SrPd₂AuGe (strontium palladium gold germanide) (No. 129) was studied in r²SCAN, where its 4d-projected local density of states at the Fermi level per eV per strontium atom equals 0.23, its 4d-projected local density of states at the Fermi level per eV per palladium atom equals 0.28, its 5d-projected local density of states at the Fermi level per eV per gold atom equals 0.10, its 4s-projected local density of states at the Fermi level per eV per germanium atom equals 0.027 and its 4p-projected local density of states at the Fermi level per eV per germanium atom equals 0.65. La₂InGaTe₅ (lanthanum indium gallium telluride) (No. 36) was studied in r2SCAN+rVV10, where its 5s-projected local density of states at the Fermi level per eV per tellurium atom equals 0.004 and its 5p-projected local density of states at the Fermi level per eV per tellurium atom equals 0.077.